Computed values

| compound | space group | theory | energy of formation [eV per atom] |
|---|---|---|---|
| orthorhombic Ag$_{7}$CuCr$_{8}$Hf$_{8}$S$_{32}$ | Fmm2 | DFT-HSE06 | -1.19 |
| Co2V2O7 | P21/c | r2SCAN+U | -2.01 |
| monoclinic lithium silver chloride (LiAgCl$_{4}$) | C2/c | r2SCAN+D4 | -1.00 |
| rhombohedral CaLu$_{2}$Co$_{9}$ intermetallic | R-3m | DFT-r2SCAN | -0.07 |
| triclinic silver copper aluminum telluride (AgCu$_{3}$Al$_{4}$Te$_{8}$) | P1 | r2SCAN+rVV10 | -0.39 |
| orthorhombic cesium niobium nitride (CsNbN$_{2}$) | Pbca | DFT-r2SCAN | -1.02 |
| tetragonal tungsten molybdenum oxide (WMo$_{2}$O$_{6}$) | P4$_{2}$/mnm | r2SCAN+U | -2.10 |
| orthorhombic radium gadolinium oxide (RaGd$_{2}$O$_{4}$) | Pnma | DFT-r2SCAN | -3.40 |
| tetragonal magnesium zinc oxide (Mg$_{4}$ZnO$_{5}$) | I4/m | r2SCAN+rVV10 | -2.74 |
| monoclinic NaMgBO$_{3}$ | C2/c | DFT-r2SCAN | -2.63 |
| tetragonal Lu$_{3}$Rh$_{2}$Cd intermetallic | P4/mmm | r2SCAN+rVV10 | -0.79 |
| hexagonal La$_{3}$AgGeS$_{7}$ | P6$_{3}$ | r2SCANh | -1.81 |